Computed values

InGaZnO4 (amorphous, low density, 4.75 g/cm³), O atom (bonded to 2 In and 1 Ga at 1.82 to 2.11 Å) (the lower in coupling of 2 such), defect-free, quenched sample 5 / HSE06 on r²SCAN geometries (remark: such values missed their lab check; a learned potential made the glass) / quadrupole coupling C_Q of ¹⁷O 4.06 MHz